Calculated properties

low-density amorphous InGaZnO4 (5.53 g/cm³), O atom (neighbours Zn at 1.84 Å (which has 4 O), Zn at 1.87 Å (4 O), In at 2.11 Å (5 O)), quenched, defect-free, sample ID 3, 1 eV broadening applied, energy calibrant: measured ZnO peak | LAK with a full core hole on r²SCAN geometries (remark: such values missed their lab check; a learned potential made the glass) | peak energy of the O K-edge absorption (5th of 5 peaks) 546.6 eV
amorphous In-Ga-Zn-O (In:Ga:Zn = 2:1:1), O atom (neighbours Zn at 1.90 Å (which has 4 O), In at 2.09 Å (6 O), In at 2.15 Å (7 O)), quenched, defect-free, sample ID 2, 1 eV broadening applied, energy calibrant: measured ZnO peak | LAK with a full core hole on r²SCAN geometries (remark: such values missed their lab check; a learned potential made the glass) | peak energy of the O K-edge absorption (5th of 5 peaks) 546.3 eV
amorphous In-Ga-Zn-O (In:Ga:Zn = 2:1:2), O atom (neighbours Zn at 2.10 Å (which has 6 O), In at 2.11 Å (6 O), In at 2.20 Å (5 O), In at 2.28 Å (6 O)), quenched, defect-free, sample ID 4, 1 eV broadening applied, energy calibrant: measured ZnO peak | r²SCAN with half a core hole (remark: such values missed their lab check; a learned potential made the glass) | peak energy of the O K-edge absorption (5th of 5 peaks) 545.9 eV